Computed values

At the B3LYP-D4/C-PCM level, the aqueous cleavage of the Si-N bond of Si(CH3)(OH)2-NHSiH3 (a cluster model of SiCN) by OH⁻ with N(CH3)4⁺ (3 further explicit waters, etchant at 1 mol/L, its parts already together, associative path) (remark: this method missed its lab check; ωB97M-V's Si-N barriers are far below those from measured etch rates) shows an increase in Gibbs energy at 25 °C across the pair of points setting the barrier in ωB97M-V of 89.9 kJ mol⁻¹.
At the B3LYP-D4/C-PCM level, Si–Ge bond oxidation by peracetic acid in water (Si(OH)F2–GeH3 cluster model of SiGe) (3 further explicit waters, etchant at 1 mol/L, multistep oxidation) (remark: this method missed its lab check; ωB97M-V's barriers for Ge and SiGe are far above those from measured etch rates) shows an increase in Gibbs energy at 25 °C across the pair of points setting the barrier in ωB97M-V of 38.8 kJ mol⁻¹.
At the B3LYP-D4/C-PCM level, the aqueous cleavage of the Si-Si bond of Si(OH)3-Si(OH)3 (a cluster model of silicon) by HF2⁻ (3 further explicit waters, etchant at 1 mol/L, associative path) (remark: this method missed its lab check) shows an increase in Gibbs energy at 25 °C across the pair of points setting the barrier in ωB97M-V of 82.1 kJ mol⁻¹.
According to B3LYP-D4/C-PCM, aqueous cleavage of the Ge-O bond in Ge(GeH3)(OH)2-OGeH3 (cluster model of germanium's native oxide) by H3PO4 (3 further explicit waters, etchant at 1 mol/L, associative path) (remark: this method missed its lab check) has an increase in Gibbs energy at 25 °C across the pair of points setting the barrier in ωB97M-V of 33.8 kJ mol⁻¹.
At the B3LYP-D4/C-PCM level, the aqueous cleavage of the Sn-O bond of SnF3-OSi(OH)3 (a cluster model of a silicate of Sn) by water (3 further explicit waters, in pure water, hydrolysis) (remark: this method missed its lab check; the metal has fewer neighbors than in many solids, so may react far more easily than its film; the metal may hold too few waters; ωB97M-V's barriers on metals are below measured ones; forms with a further bridge, which can be much lower, were left out) shows an increase in Gibbs energy at 25 °C across the pair of points setting the barrier in ωB97M-V of 74.8 kJ mol⁻¹.
At the B3LYP-D4/C-PCM level, oxidation of the Ge-Ge bond of cluster-model germanium, Ge(GeH3)3-GeH3, by H2O2 with added NH3 in water (3 further explicit waters, etchant at 1 mol/L, its parts already together, one-step oxidation) (remark: this method missed its lab check; ωB97M-V's barriers for Ge and SiGe are far above those from measured etch rates) shows an increase in Gibbs energy at 25 °C across the pair of points setting the barrier in ωB97M-V of 127.3 kJ mol⁻¹.
At the B3LYP-D4/C-PCM level, the aqueous oxidation of the Si-Ge bond of SiH2-Ge on an edge of a ten-atom cage cut from silicon and capped with H, as on a (100) face, with Si elsewhere (a cluster model of SiGe) by peracetic acid (3 further explicit waters, etchant at 1 mol/L, one-step oxidation) (remark: this method missed its lab check; a structure keeps a stray imaginary mode; ωB97M-V's barriers for Ge and SiGe are far above those from measured etch rates) shows an increase in Gibbs energy at 25 °C across the pair of points setting the barrier in ωB97M-V of 108.1 kJ mol⁻¹.
According to B3LYP-D4/C-PCM, hafnium–oxygen bond rupture by H2O2 in water, with the oxygen–oxygen bond preserved, for the Hf(OSiH3)2(OH)–OSiH3 cluster representing hafnium silicate (3 further explicit waters, etchant at 1 mol/L, a path on which the metal first binds the new group) (remark: this method missed its lab check; the metal has fewer neighbors than in many solids, so may react far more easily than its film; the metal may hold too few waters; ωB97M-V's barriers on metals are below measured ones; forms with a further bridge, which can be much lower, were left out) has an increase in Gibbs energy at 25 °C across the pair of points setting the barrier in ωB97M-V of 46.8 kJ mol⁻¹.
According to B3LYP-D4/C-PCM, aqueous-phase acidic Si–Br hydrolysis with H3O⁺ in a Si(SiH3)3–Br cluster representing silicon after halogen etching (4 further explicit waters, etchant at 1 mol/L, associative path) (remark: this method missed its lab check; rough, as its top isn't a saddle; probably too high, as the hydronium must stay beside the bond) has an increase in Gibbs energy at 25 °C across the pair of points setting the barrier in ωB97M-V of 58.7 kJ mol⁻¹.
According to B3LYP-D4/C-PCM, the cleavage of the B–O bond in the borosilicate glass model cluster B(OH)2-OSi(OH)3 by aqueous H3PO4 (1 further explicit water, etchant at 1 mol/L, associative path) (remark: this method missed its lab check) has an increase in Gibbs energy at 25 °C across the pair of points setting the barrier in ωB97M-V of 39.2 kJ mol⁻¹.
According to B3LYP-D4/C-PCM, the HF-induced splitting of the Si–N bond in a water-solvated silicon nitride cluster (Si(NH2)2(OH)-NHSiH3) (1 further explicit water, etchant at 1 mol/L, associative path) (remark: this method missed its lab check; probably overstates the barrier, as another protonated group would leave first; ωB97M-V's Si-N barriers are far below those from measured etch rates) has an increase in Gibbs energy at 25 °C across the pair of points setting the barrier in ωB97M-V of 73.0 kJ mol⁻¹.
According to B3LYP-D4/C-PCM, the aqueous oxidation of the Si-H bond of SiH(SiH3)(OH)-H (a cluster model of silicon) by peracetic acid (3 further explicit waters, etchant at 1 mol/L, multistep oxidation) (remark: this method missed its lab check) has an increase in Gibbs energy at 25 °C across the pair of points setting the barrier in ωB97M-V of 81.3 kJ mol⁻¹.
At the B3LYP-D4/C-PCM level, the HF-induced splitting of the Si–N bond in a water-solvated silicon nitride cluster (Si(OH)3-NHSi(NH2)3) (3 further explicit waters, etchant at 1 mol/L, associative path) (remark: this method missed its lab check; ωB97M-V's Si-N barriers are far below those from measured etch rates) shows an increase in Gibbs energy at 25 °C across the pair of points setting the barrier in ωB97M-V of 63.5 kJ mol⁻¹.
At the B3LYP-D4/C-PCM level, aqueous-phase scission of the indium–nitrogen bond in InCl2(H2O)-NHIn(OH)2(H2O) (a molecular model for InN) by the F⁻ ion (3 further explicit waters, etchant at 1 mol/L, a path on which the metal first binds the new group) (remark: this method missed its lab check; the metal has fewer neighbors than in many solids, so may react far more easily than its film; the metal may hold too few waters; ωB97M-V's barriers on metals are below measured ones; forms with a further bridge, which can be much lower, were left out) shows an increase in Gibbs energy at 25 °C across the pair of points setting the barrier in ωB97M-V of 71.5 kJ mol⁻¹.
According to B3LYP-D4/C-PCM, the aqueous-phase Si–N bond cleavage of Si(OSiH3)3–NHSiH3 (silicon oxynitride cluster) involving two HF (3 further explicit waters, etchant at 1 mol/L, its parts already together, associative path) (remark: this method missed its lab check; ωB97M-V's Si-N barriers are far below those from measured etch rates) has an increase in Gibbs energy at 25 °C across the pair of points setting the barrier in ωB97M-V of 50.6 kJ mol⁻¹.
According to B3LYP-D4/C-PCM, H2PO4⁻-induced splitting of Zr(OH)3-OZr(OH)3 (ZrO2 model cluster) at its Zr–O bond under aqueous conditions (3 further explicit waters, etchant at 1 mol/L, a path on which the metal first binds the new group) (remark: this method missed its lab check; the metal has fewer neighbors than in many solids, so may react far more easily than its film; the metal may hold too few waters; ωB97M-V's barriers on metals are below measured ones; forms with a further bridge, which can be much lower, were left out) has an increase in Gibbs energy at 25 °C across the pair of points setting the barrier in ωB97M-V of 42.8 kJ mol⁻¹.